r²SCAN gives HfNi<sub>4</sub>Rh in F-43m a bare Drude plasma energy of 3.12 eV, a lowest bulk plasmon energy of 9.46 eV, a negative of the ratio of the real to the imaginary part of the permittivity at 633 nm of 0.25, a percentage of solar radiation absorbed by an opaque slab of 35 %, a VLT (10 nm film) of 19 % and an average interband contribution to Im(ε) in the 800–2500 nm range of 66.
r²SCAN gives CuAu<sub>5</sub> in C2/m a 400–700 nm absorption cross section per volume of a sphere in water in the small-particle limit of 32 μm²/μm³ and a 700–1350 nm absorption cross section per volume of a sphere in water in the small-particle limit of 0.95 μm²/μm³.
r²SCAN predicts that Pd<sub>8</sub>Au<sub>2</sub>In in C2/m has an average interband contribution to Im(ε) in the 800–2500 nm range of 50.
r²SCAN predicts that RhPdZnIn in Pmmm has a bare Drude plasma energy of 4.92 eV, a lowest of the three principal unscreened plasma energies of 4.38 eV, a lowest bulk plasmon energy of 11.56 eV, a negative of the ratio of the real to the imaginary part of the permittivity at 633 nm of 0.22, a percentage of solar radiation absorbed by an opaque slab of 41 % and a VLT (10 nm film) of 30 %.
r²SCAN gives ZrPdPt<sub>4</sub> in Cmcm a heat of formation of -0.8 eV/atom.
r²SCAN+rVV10 gives C<sub>2</sub>H<sub>6</sub>BaN<sub>4</sub>O<sub>5</sub> in P2<sub>1</sub>/c an average Ba Bader charge of 1.70 e, an average C Bader charge of 1.38 e, an average O Bader charge of -1.27 e, an average N Bader charge of -0.46 e and an average H Bader charge of 0.63 e.
r²SCAN gives Y2ZnGa8 in P4/mmm an electric field gradient V<sub>zz</sub> at Y of -0.94 ×10²¹ V/m², an EFG asymmetry (Y) of 0.00, an electric field gradient V<sub>zz</sub> at Zn of 0.05 ×10²¹ V/m², an EFG asymmetry (Zn) of 0.00, a magnitude of C<sub>Q</sub>(Zn) of 0.159 MHz and a highest-frequency Zn NQR line of 0.048 MHz.
r²SCAN predicts that Tm<sub>2</sub>Cu<sub>2</sub>O<sub>5</sub> in Pna2<sub>1</sub> has a net non-4f magnetic moment of 0.00 μB per formula unit.
r²SCAN gives Pd<sub>5</sub>Au<sub>4</sub> in C2/m a stiffness matrix element C<sub>11</sub> of 220 GPa, a stiffness matrix element C<sub>12</sub> of 160 GPa, a stiffness matrix element C<sub>13</sub> of 129 GPa, a stiffness matrix element C<sub>22</sub> of 188 GPa, a stiffness matrix element C<sub>23</sub> of 165 GPa and a stiffness matrix element C<sub>33</sub> of 219 GPa.
r²SCAN gives Ca<sub>3</sub>YIn<sub>12</sub> in P4/mmm a reflectivity (450 nm) of 79 %, a reflectivity (550 nm) of 81 %, a reflectivity (633 nm) of 82 % and a reflectivity (650 nm) of 82 %.
r²SCAN predicts that TaNb<sub>3</sub>Ga<sub>2</sub>B<sub>2</sub> in P3m1 has a heat of formation of -0.5 eV/atom.
r²SCAN predicts that Fe2Pd3Pt in Cmmm has a reflectivity (450 nm) of 63 %, a reflectivity (550 nm) of 63 %, a reflectivity (633 nm) of 63 % and a reflectivity (650 nm) of 64 %.